DFT-PBEsol gives O at an interstitial site (O_i) in wurtzite GaN (zero net charge) a distance from O to N (the nearest N) of 1.45 Å, a distance from O to Ga (the nearest Ga) of 1.81 Å, a distance from O to Ga (the 2nd nearest Ga) of 1.97 Å and a distance from O to N (the 2nd nearest N) of 2.42 Å.

DFT-HSE06 gives O at an interstitial site (O_i) in wurtzite AlN (zero net charge) a distance from O to N (the 2nd nearest N) of 2.37 Å and a stretching force constant between O and N (the 2nd nearest N) of 4.9 eV/Å².